Ta4W2Re2O23 (tantalum tungsten rhenium oxide) [R32] by r2SCAN+rVV10 => volume 13.9 Å³/atom
CaCu2SiS4 [I-42m] by DFT-HSE06 => magnetic moment 0.00 μB/atom
MgAl6SiP8 [Pm] by DFT-r2SCAN => density 2.32 g/cm³, energy above competing phases 18 meV/atom, cohesive energy 4.11 eV/atom
(001) high-BaO5Si2 surface by DFT-r2SCAN => surface energy 0.69 J/m2
MoO6Te [C2/c] by r2SCAN+U => density 5.50 g/cm³, energy above competing phases 24 meV/atom
CaAl2O4 [P21/m] by an estimate of Ce³⁺'s light (r2SCAN+U ΔSCF and a learned potential's force constants, scaled to measurement) => estimated energy of Ce³⁺'s 5d-4f emission 3.04 eV
ReIr3 [P63/mmc], (0001) surface by DFT-r2SCAN => surface energy 2.60 J/m2
ordered Ge0.125Si0.875 [P-43m] by the study of doping limits (r2SCAN, against HSE06's band edges) => p-type doping limit above the valence-band top -1.45 eV, n-type doping limit below the conduction-band bottom -1.38 eV
AgBeGaTe3 (silver beryllium gallium telluride) [P212121] by DFT-HSE06 => calculated band gap 1.99 eV
LiGa4As3Se2 [I-4m2] by r2SCAN+rVV10 => magnetic moment 0.00 μB/atom
Nb-Co-Pt compound Nb10Co2Pt3 [Pnnm] by DFT-r2SCAN => magnetic moment 0.00 μB/atom
YIn7O12 [R3] by the study of doping limits (r2SCAN, against HSE06's band edges) => p-type doping limit above the valence-band top 0.97 eV, n-type doping limit below the conduction-band bottom -1.56 eV